DFT results

bare Si0.5Ge0.5(100), with buckled dimers (p(2×2)), recoil ejection of Si from the surface, kick 25° from the outward normal at a random open azimuth to the Si atom, which has 3 Si-Ge bonds to the surface and lies 0.88 Å below the highest atom, 1.22 nm² cell at 0 K, one trajectory after a recoil of 6.818 eV by r²SCAN molecular dynamics -> force on Si at 9.34 fs (positive back toward the surface) 1.92 eV/Å, force on Si at 18.02 fs (positive back toward the surface) 1.54 eV/Å, force on Si at 27.41 fs (positive back toward the surface) 1.86 eV/Å, force on Si at 37.96 fs (positive back toward the surface) 2.36 eV/Å, force on Si at 50.81 fs (positive back toward the surface) 1.74 eV/Å, force on Si at 69.84 fs (positive back toward the surface) 0.86 eV/Å
monoclinic hafnia [P2_1/c, No. 14], O interstitial next to an O interstitial, charge -2, atom: Hf with 9 O at 2.06 to 2.74 Å, 2.1 Å from the defect by r²SCAN ΔSCF (remark: such values missed their lab check, which had only other elements; the frozen core may make Hf's shifts 10 to 20% too large) -> Hf 4f BE shift vs. pristine crystal -0.65 eV, Hf 4f initial-state CLS vs. defect-free bulk -0.58 eV, final-state term of the Hf 4f CLS (referenced to the defect-free bulk) -0.07 eV
polar Pca2₁ phase of Hf0.5Zr0.5O2 with 3.12 cat.% Be and compensating vacancies on 1.56% of O sites, coherently strained (111) film, +2% biaxial, disorder represented by one Zr16Hf15BeO63 quasirandom cell, single ferroelectric domain, 1-axis long, 3-axis parallel to the fluorite-referenced polarization by r²SCAN+rVV10 (remark: not checked against measurements) -> elastic stiffness coefficient c44 (Voigt notation) 76 GPa, elastic stiffness coefficient c55 (Voigt notation) 58 GPa, elastic stiffness coefficient c66 (Voigt notation) 95 GPa
freestanding rutile-type TiO2 (P42/mnm) nanosheet with (101) faces and a thickness of 3 cation layers, pristine surface by HSE06 on r²SCAN+rVV10 geometries (remark: not checked against measurements) -> surface energy σ (mean of both faces) 1.28 J m⁻², abs(E_vac(top face) − E_vac(bottom face)) 0.00 eV
wurtzite-type ZnS with calcium substituted on 16.7% of the cation sites, single-domain, fully relaxed Zn40Ca8S48 supercell, one special quasi-random structure by HSE (remark: not checked against measurements; functionals disagree widely) -> piezoelectric stress coefficient e33 0.61 C/m²
NH3 on a β-Si3N4(0001) substrate with OH and NH areal densities of 6.0 and 6.0 nm⁻², respectively, 0.67 intact molecules per nm² by r²SCAN+rVV10 (remark: the surface is metastable, as it has a lower form) -> net atoms-in-molecules (Bader) charge on the adsorbate 0.08 e, shift in the local vacuum level above the surface upon adsorption -0.54 eV
Na + Al system (two neutral atoms in free space), pair energy minus the sum of the isolated-atom energies, lowest state found by scalar-relativistic MP2 (remark: not checked against measurements) -> interatomic potential at 0.8 Å 93.74 eV, interatomic potential at 0.9 Å 57.43 eV, interatomic potential at 1 Å 36.66 eV, interatomic potential at 1.1 Å 24.47 eV, interatomic potential at 1.2 Å 17.07 eV, interatomic potential at 1.3 Å 12.38 eV
an adlayer of atomic H on Ir(111), 1.03 nm² cell by RPBE//rev-vdW-DF2 -> average formation energy per adsorbate with respect to H2 gas, 15.5 adsorbates/nm² -0.29 eV, average formation energy per adsorbate with respect to H2 gas, 17.4 adsorbates/nm² -0.25 eV, average formation energy per adsorbate with respect to H2 gas, 21.3 adsorbates/nm² -0.19 eV, average formation energy per adsorbate with respect to H2 gas, 23.3 adsorbates/nm² -0.16 eV
reactant complex of the gas-phase reaction Zr(N(CH3)2)4 + cyclo[OSiH2OSiH2] → Zr(OSiH2OSiH2N(CH3)2)(N(CH3)2)3, singlet; second reactant: a molecular model of a siloxane ring of two Si; surface modeled: silica by ωB97M-V//ωB97X-D3(BJ) (remark: not checked against measurements) -> enthalpy minus the summed enthalpies of the isolated reactants, all at 298 K -74.5 kJ/mol
α-quartz silicon dioxide, P on the Si site next to N on the O site, +1 charge state, S = 1/2, symmetry close to C1 by DD-PBE0 on HSE06 geometries -> summed spin population Σρ(N) 0.88 electrons, summed spin population Σρ(O) 0.11 electrons, summed spin population Σρ(P) 0.01 electrons, summed spin population Σρ(Si) 0.00 electrons
gas-phase reaction AlCl2(acac) → AlCl2 + acac, acac: acetylacetonato by a collision-limit estimate on CCSD(T)//PBE0-D3(BJ) (remark: not checked against measurements) -> upper-limit estimate of log10(k∞ / s⁻¹) at T = 200 °C -43.6, upper-limit estimate of log10(k∞ / s⁻¹) at T = 300 °C -32.3, upper-limit estimate of log10(k∞ / s⁻¹) at T = 400 °C -24.4
gaseous Ir(OH), name: hydroxoiridium by B2GP-PLYP-D3(BJ)//ωB97X-D3(BJ) (remark: not checked against measurements; a ground state's spin is unsure) -> adiabatic electron affinity (EA_a) 1.24 eV
amorphous InGaZnO4 of low density (5.24 g/cm³), O atom (bonded to 1 In and 2 Ga; 3.76 Å from the defect) at interstitial H (charge -1; as a hydroxyl; nearest metals Zn at 2.4 Å, Zn at 2.4 Å, Ga at 2.6 Å, In at 2.9 Å and In at 3.5 Å) by HSE06 on r²SCAN geometries (remark: such values missed their lab check; a learned potential made the glass; it may ionize in a larger cell; metals trap two of the electrons, and in HSE06 such forms are almost never as stable as charge +1) -> ¹⁷O quadrupole coupling C_Q (eQV_zz/h) 5.24 MHz
incoming H atom adsorbed on Mo(321) with 9.0 C per nm² already on the surface, periodic surface cell of 1.11 square nanometres by rev-vdW-DF2 (remark: this method missed its lab check on clean surfaces; the surface itself rearranges; the search may have missed a lower arrangement of the layer; may include a further rebuilding of the surface) -> reaction energy of formation from gaseous H2 -0.59 eV, ΔE_ads relative to the clean surface (positive = weaker adsorption) 0.18 eV
the reaction ring-C6* → chain-C6* on Si-terminated Mo3Si(110), chain-C6: a chain of bare carbon atoms, ring-C6: a ring of bare carbon atoms by harmonic transition-state theory on rev-vdW-DF2 (remark: this method missed its lab check on barriers) -> decadic logarithm of the forward rate coefficient in s⁻¹ at 200 °C 6.1, decadic logarithm of the forward rate coefficient in s⁻¹ at 300 °C 7.4, decadic logarithm of the forward rate coefficient in s⁻¹ at 400 °C 8.4, 300 °C reverse rate constant, log10(k/s⁻¹) -1.6
gas-phase reaction Si(NHMe)4 → SiH(NHMe)3 + HN=CH2 by transition-state theory on CCSD(T)//PBE0-D3(BJ) (remark: not checked against measurements) -> common logarithm of the unimolecular rate coefficient in the high-pressure limit (s⁻¹), 200 °C -24.0, common logarithm of the unimolecular rate coefficient in the high-pressure limit (s⁻¹), 300 °C -17.6, common logarithm of the unimolecular rate coefficient in the high-pressure limit (s⁻¹), 400 °C -13.0
gaseous Ru(O2CH)3, name: tris(formato)ruthenium by r²SCAN-D4//ωB97X-D3(BJ) (remark: not checked against measurements) -> vertical ionisation energy (VIE) 8.70 eV, IE_ad 8.54 eV, vertical electron affinity EA_v 1.74 eV, adiabatic electron affinity (EA_a) 1.97 eV, vertical electron detachment energy of the anion 2.21 eV
silicon [Fd-3m, No. 227], primary knock-on silicon atom, 4-fold coordinated by Si, 144 atoms in the cell, 0 K, knock-on direction ≈3° from [110] and 37° from an outward bond vector, Si atom 3.8 Å ahead and 0.2 Å off that line, one run with recoil energy 14.3 eV by r²SCAN molecular dynamics -> primary knock-on atom (PKA) kinetic energy Ek at a simulation time of 38.33 fs 3.28 eV, primary knock-on atom (PKA) kinetic energy Ek at a simulation time of 57.59 fs 1.37 eV, primary knock-on atom (PKA) kinetic energy Ek at a simulation time of 85.37 fs 0.17 eV
dissociative attachment process e + SiO(OH)2 → O⁻ + Si(OH)2 in the gas phase by ωB97M-V//ωB97X-D3(BJ) (remark: not checked against measurements) -> thermodynamic energy threshold E_thr at 0 K 4.15 eV
amorphous Si28B6P4O75 (BPSG, 3 B : 2 P : 14 Si), one NO molecule, saddle point at one cell's bottleneck, ring of 5 Si + 1 B + 1 P + 7 O, center 1.95 Å from the closest atom of the pristine glass, closest contact d(N–O) = 2.36 Å by r²SCAN+rVV10 (remark: the glass is a bond-switching model; the search can miss sites where the gas takes an electron or reacts) -> harmonic wavenumber ν̃ of the highest-frequency guest mode in a rigid glass matrix 1940 cm^-1, 2nd largest harmonic wavenumber of the guest species with the host immobilized 270 cm^-1, 3rd highest harmonic frequency from the guest-only partial Hessian 240 cm^-1, 4th highest harmonic eigenfrequency of the guest with the glass immobilised 200 cm^-1, 5th highest harmonic eigenfrequency of the guest with the glass immobilised 80 cm^-1
(100)-oriented 180° domain boundary in polar orthorhombic ZrO2, space group Pca2_1, unflipped tetragonal pattern, half-cell-shifted polar layers, under 0% (a) and -3% (b) strain orthogonal to the polar axis by HSE06 on r²SCAN+rVV10 geometries (remark: not checked against measurements) -> computed band-gap energy (of a single domain, on the supercell's k-mesh) 5.44 eV, computed band-gap energy (with the walls, on the supercell's k-mesh) 5.44 eV, valence band maximum relative to that of a single domain 0.04 eV, conduction band minimum relative to that of a single domain 0.04 eV
shorted capacitor of wurtzite Al0.67Sc0.33N (0001) on Pt(111) and under Ti-ended TiN(111), 8 cation planes thick, ordered alloy with zigzag chains of the rarer cation, fcc Pt and rock-salt TiN strained to fit the film, abrupt single-domain model, polarized away from the top interface, planes counted from the interface that the polarization points away from by r²SCAN+rVV10 (remark: not checked against measurements; the top electrode is strained by up to 5.6%) -> local density of states at the Fermi energy in cation plane 7 0.0086 per eV per cation, local density of states at the Fermi energy in cation plane 8 0.020 per eV per cation
amorphous In-Ga-Zn oxide (In:Ga:Zn = 1:1:2), In atom (bonded to 6 O; 3.87 Å from the defect) at interstitial H (charge -1; as H on metal; nearest metals Zn at 1.7 Å, In at 1.9 Å, Zn at 3.2 Å, Ga at 3.3 Å and Ga at 3.3 Å) by r²SCAN (remark: such values missed their lab check, which had only other elements; a learned potential made the glass; usually not the lowest form at this charge) -> ¹¹⁵In nuclear quadrupole coupling constant (C_Q) 335 MHz, electric field gradient asymmetry parameter 0.58
a 6-atom Ni cluster on bare AlN(10-10), unreacted with the surface by HSE06+D3(BJ)//r²SCAN+rVV10 (remark: the same calculation in r2SCAN+rVV10 missed its lab check; the program warned about an electronic state) -> energy of the heaped or upright form less the flat-lying form 0.61 eV
gas-phase dissociation Co(tmeda) → Co + tmeda, tmeda: tetramethylethylenediamine by B2GP-PLYP-D3(BJ)//ωB97X-D3(BJ) (remark: not checked against measurements; a ground state's spin is unsure; an electronic state is unsure) -> ΔE_diss(0 K) 0.65 eV
bare Cu(111), hydridodimethylaluminium adsorbed, 0.88 nm² cell by r²SCAN+rVV10 -> shortest Al–Cu distance between the molecule and the surface (Al in the molecule, Cu in the surface) 2.50 angstrom, shortest H–Cu distance between the molecule and the surface (H in the molecule, Cu in the surface) 1.59 angstrom, maximum fractional increase in the molecule's Al-H bond length upon adsorption 15 %, net Bader charge on the adsorbed molecule 0.22 e
gas-phase reaction SnH3(iPr) → SnH4 + propene by transition-state theory on r²SCAN-D4//PBE0-D3(BJ) (remark: not checked against measurements) -> common logarithm of the unimolecular rate coefficient in the high-pressure limit (s⁻¹), 200 °C -22.7, common logarithm of the unimolecular rate coefficient in the high-pressure limit (s⁻¹), 300 °C -16.3, common logarithm of the unimolecular rate coefficient in the high-pressure limit (s⁻¹), 400 °C -11.9
adsorbate-free CoSi2(111) cut to expose an intact Si-Co-Si sandwich layer, Si atom (in ClHSi; bonded to H and Cl, and to Co and Si of the surface) of reacted SiH2Cl2 (split into ClH2Si (on Co and Si) and Cl (on Co and Si)), surface coverage 0.91 nm⁻² by r²SCAN on r²SCAN+rVV10 geometries (remark: other products may be lower) -> ground-state QTAIM charge of Si 1.84 e, Bader charge on Si in the core-hole state, including the charge of the hole 0.90 e, extra electrons in the adsorbate's Bader volumes with the core hole relative to the ground state (overestimate of charge transfer) 1.38
clean (111) surface of rhodium, C atom (in C4MoO4; bonded to O and Mo, and to 3 Rh of the surface) of reacted Mo(CO)6 (split into C4MoO4 (on Rh) and 2 × CO (on Rh)), surface coverage 1.01 nm⁻² by r²SCAN ΔSCF on r²SCAN+rVV10 geometries (remark: its lab check passed, but had no case like this; other products may be lower) -> C 1s binding energy (referenced to the Fermi level, calibrated to one measured line) 285.28 eV
gas-phase reaction BH2(SiH3) → BH(SiH3) + H by a collision-limit estimate on ωB97M(2)//PBE0-D3(BJ) (remark: not checked against measurements) -> upper-limit estimate of log10(k∞ / s⁻¹) at T = 200 °C -30.2, upper-limit estimate of log10(k∞ / s⁻¹) at T = 300 °C -22.0, upper-limit estimate of log10(k∞ / s⁻¹) at T = 400 °C -16.2
gaseous CrO2Me2, name: dimethyldioxochromium by ωB97X-D3(BJ) -> vibrational zero-point energy 2.149 eV
Ta on Mo's site beside a vacancy of Te in free-standing monolayer 2H-MoTe2 by rev-vdW-DF2 -> charge state with the lowest formation energy at midgap EF -1 e